BiIn3S4 (Cc, monoclinic), mobile electrons / HSE06 with spin–orbit coupling / 600 K Seebeck coefficient when doped to 1e+18 carriers per cubic centimeter -428 μV K⁻¹ / 600 K Seebeck coefficient when doped to 1e+19 carriers per cubic centimeter -235 μV K⁻¹ / 600 K Seebeck coefficient when doped to 1e+20 carriers per cubic centimeter -85 μV K⁻¹
ordered GaSb0.75As0.25 (P-43m, cubic), holes in the valence band / HSE06 with spin–orbit coupling / 600 K Seebeck coefficient when doped to 1e+18 carriers per cubic centimeter 138 μV K⁻¹ / 600 K Seebeck coefficient when doped to 1e+19 carriers per cubic centimeter 286 μV K⁻¹ / 600 K Seebeck coefficient when doped to 1e+20 carriers per cubic centimeter 130 μV K⁻¹
Cu3NbSeS3 (R3m, rhombohedral), holes in the valence band / r2SCAN with spin–orbit coupling / 600 K Seebeck coefficient when doped to 1e+18 carriers per cubic centimeter 685 μV K⁻¹ / 600 K Seebeck coefficient when doped to 1e+19 carriers per cubic centimeter 487 μV K⁻¹ / 600 K Seebeck coefficient when doped to 1e+20 carriers per cubic centimeter 294 μV K⁻¹ / 600 K Seebeck coefficient when doped to 1e+21 carriers per cubic centimeter 128 μV K⁻¹
silicon monotelluride (Cmc21, orthorhombic), holes in the valence band / r2SCAN with spin–orbit coupling (remark: The undoped crystal's own electrons and holes change the coefficient by 10 μV/K or more up to 10¹⁸ per cm³ at 600 K and up to 10¹⁹ at 900 K, and the second set's often at heavier doping and lower temperature too. Those values, of which some even have their sign reversed, hang on the gap, and on giving electrons and holes the same relaxation time. r2SCAN usually makes a gap too narrow. HSE06 gives these bands a gap of 0.91 eV) / 600 K Seebeck coefficient when doped to 1e+18 carriers per cubic centimeter 530 μV K⁻¹ / 600 K Seebeck coefficient when doped to 1e+19 carriers per cubic centimeter 483 μV K⁻¹ / 600 K Seebeck coefficient when doped to 1e+20 carriers per cubic centimeter 292 μV K⁻¹ / 600 K Seebeck coefficient when doped to 1e+21 carriers per cubic centimeter 119 μV K⁻¹